compound	space group	experimental value	method	result
TaCo₂Be	Fm3̄m	-	DFT-PBE	largest atomic moment 0.55 μB; magnetisation 0.24 T; size of the spin polarisation at Fermi level 76 %; lead of parallel spins over the best other order 3 meV per magnetic atom
ScCrS₃	R3̄	-	r²SCAN+rVV10	density 3.41 g/cm³; energy above competing phases 73 meV/atom; cohesive energy 5.00 eV/atom
Cs₃Co₂O₅	P2₁/m	-	r²SCAN+U	density 4.78 g/cm³; energy above competing phases 24 meV/atom
NiMn₁₂Cl₂₁F₅	P1	-	r²SCAN+U+rVV10	density 3.05 g/cm³; energy above competing phases 36 meV/atom
Y₂CdS₄ thiospinel	-	density = 3.94 g/cm³ (spinel, calculated from X-ray cell)	r²SCAN+rVV10	density 3.95 g/cm³; energy above competing phases 6 meV/atom; cohesive energy 5.14 eV/atom
Mn4Sc3N8	R-3m	-	DFT-r2SCAN	largest atomic moment 2.53 μB; magnetisation 0.86 T; size of the spin polarisation at Fermi level 100 %; lead of parallel spins over the best other order 18 meV per magnetic atom
Tl₂MnCr₂O₆	Pnma	-	r²SCAN+rVV10	largest atomic moment 2.57 μB; magnetisation 0.00 T; lead of parallel spins over the best other order -18 meV per magnetic atom
Ti₂MoZn	Fm3̄m	-	DFT-r2SCAN	volume 15.5 Å³/atom
Rb2OsTaO6	P63mc	-	a learned potential, which relaxed it where DFT didn't	volume, as a learned potential alone relaxes it 14.29 Å³ per atom; formation energy, as a learned potential alone relaxes it -2.053 eV per atom; energy above rivals, as a learned potential alone relaxes it 39 meV per atom
KNaFeO3	Cmcm	-	r²SCAN+U	density 3.29 g/cm³; energy above competing phases 41 meV/atom
Li7N2Br	Cmmm	-	r²SCAN+rVV10	calculated least direct gap 2.35 eV
KNa₄BiO₅	C2/m	-	r²SCAN+rVV10	energy of formation -1.49 eV/atom
Fr₂Rb₂Al₅F₁₉	P4mm	-	DFT-r2SCAN	volume 14.4 Å³/atom
CsAs4O6Cl	R3m	-	r²SCAN+rVV10	density 3.85 g/cm³; energy above competing phases 29 meV/atom; cohesive energy 4.08 eV/atom
Ga₂Al₄O₉	C2/m	-	DFT-r2SCAN	energy of formation -2.89 eV/atom
CsGaCl₄	I4̄2m	-	DFT-PBE	energy of formation -1.58 eV/atom